First-principles data

DFT (LDA) gives Na2TaVS4 (#174) (remark: doubtful: it includes the strain energy of another functional's geometry) an energy per atom referenced to the P-6m2 atomic arrangement of -0.513 meV atom⁻¹.